DFT results

With r²SCAN+rVV10, we obtain for CdPb2S2Se(010) (P1, #1) (4.2 Å film) a surface energy of 0.33 J/m². With r2SCAN meta-GGA, we obtain for the (100) surface of Zn5SeTe4 (I-4m2) (6.4 Å film) a surface energy of 0.35 J/m². Calculations on AuPdSc2(110) (P4/mmm, #123) (9.4 Å film) with MS-PBEl (remark: doubtful: it includes the strain energy of another functional's geometry) yield a surface energy of 1.24 J/m². Calculations on the (100) surface of YTaAl (P4/nmm) (8.1 Å film) with HSE06 hybrid DFT (remark: doubtful: it includes the strain energy of another functional's geometry) yield a surface energy of 1.73 J/m². With HSE06 hybrid DFT, we obtain for Cs2Po5(001) (C2/m, #12) (15.9 Å film) (remark: doubtful: it includes the strain energy of another functional's geometry) a surface energy of 0.14 J/m². Calculations on Al2Ga3P2Sb3(010) (Cm, #8) (6.2 Å film) with PET-OMat-S (machine-learned potential) yield a surface energy of 0.57 J/m². Calculations on NiRhY4(110) (C2/c, #15) (12.4 Å film) with PET-MAD-S 1.6 (machine-learned potential) yield a surface energy of 1.09 J/m². Calculations on Sn2Pd4Mg(0001) (R-3m, #166) (14.5 Å film) with PET-OMAD-S (machine-learned potential) yield a surface energy of 0.73 J/m². With r2SCAN meta-GGA, we obtain for Ga3Zn6Sr2(10-10) (P-62m, #189) (13.3 Å film) a surface energy of 0.76 J/m². With HISS, we obtain for Ag3Mg4(100) (I4/mmm, #139) (5.0 Å film) (remark: doubtful: it includes the strain energy of another functional's geometry) a surface energy of 1.01 J/m². With SOGGA, we obtain for Hg3Cd2S3Se2(010) (Imm2, #44) (4.2 Å film) (remark: doubtful: it includes the strain energy of another functional's geometry) a surface energy of 0.22 J/m². With DFT (PBEsol), we obtain for AlIn4P4Sb(11-20) (Cm, #8) (6.3 Å film) a surface energy of 0.62 J/m². With BEEF-vdW, we obtain for Ti4MgN5(001) (Immm, #71) (7.5 Å film) (remark: doubtful: it includes the strain energy of another functional's geometry) a surface energy of 2.94 J/m². With DFT-LDA, we obtain for ZrHf2C3(110) (I4/mmm, #139) (9.3 Å film) (remark: doubtful: it includes the strain energy of another functional's geometry) a surface energy of 2.09 J/m². With DFT-LDA, we obtain for Al2PAs(100) (Pca21, #29) (13.6 Å film) (remark: doubtful: it includes the strain energy of another functional's geometry) a surface energy of 0.78 J/m². Calculations on CuHf3C(110) (Cmcm, #63) (12.6 Å film) with r²SCAN+SOC (remark: doubtful: it includes the strain energy of another functional's geometry) yield a surface energy of 2.45 J/m². With MACE-MPA-0 (machine-learned potential), we obtain for CoFe4Zr5(110) (P4/mmm, #123) (4.4 Å film) a surface energy of 1.66 J/m². With DFT (PBEsol), we obtain for the (001) surface of YCuS2 (P212121) (18.5 Å film) a surface energy of 0.63 J/m². With DFT (PBEsol), we obtain for YGe(001) (I41/amd, #141) (10.6 Å film) a surface energy of 1.04 J/m². With HSE06 hybrid DFT, we obtain for the (100) surface of YHf2Zr3N6 (C2/m) (20.6 Å film) (remark: doubtful: it includes the strain energy of another functional's geometry) a surface energy of 1.64 J/m². Calculations on tetragonal NbSrO3(100) (11.3 Å film) with MACE-MPA-0 (machine-learned potential) yield a surface energy of 0.99 J/m². With r2SCAN meta-GGA, we obtain for SnCu8(001) (I4/mmm, #139) (5.6 Å film) a surface energy of 1.44 J/m². Calculations on the (100) surface of WMo2O6 (P42/mnm) (4.9 Å film) with r2SCAN meta-GGA yield a surface energy of 1.67 J/m². Calculations on Ag2SrSeTe(11-20) (P3m1, #156) (9.0 Å film) with revTPSS (remark: doubtful: it includes the strain energy of another functional's geometry) yield a surface energy of 0.38 J/m². Calculations on Ag2ClBr(100) (Fmm2, #42) (5.6 Å film) with HSE06 hybrid DFT yield a surface energy of 0.12 J/m². With r2SCAN meta-GGA, we obtain for InSc2N(001) (Cmcm, #63) (9.0 Å film) a surface energy of 1.07 J/m². With DFT (PBEsol), we obtain for the (001) face of scandium sesquisulfide (Sc2S3) (Fddd, #70) (10.9 Å film) a surface energy of 0.59 J/m². Calculations on AlAuLa(100) (Imm2, #44) (6.9 Å film) with DFT (PBEsol) yield a surface energy of 1.26 J/m². With HSE06 hybrid DFT, we obtain for CrW3B4(100) (Imm2, #44) (7.7 Å film) (remark: doubtful: it includes the strain energy of another functional's geometry) a surface energy of 4.02 J/m². Calculations on Ni4Ru(110) (I4/m, #87) (4.0 Å film) with r²SCAN+rVV10 yield a surface energy of 3.07 J/m². With mBEEF, we obtain for RhMo2Ta3(010) (Cmmm, #65) (20.1 Å film) (remark: doubtful: it includes the strain energy of another functional's geometry) a surface energy of 3.26 J/m². With DFT (PBEsol), we obtain for AuYO(100) (P4/nmm, #129) (7.6 Å film) a surface energy of 1.06 J/m².